{"compound": "FeReO₄", "space_group": "C2/m", "method": "PBE+U", "volume [Å³ per atom]": 11.0}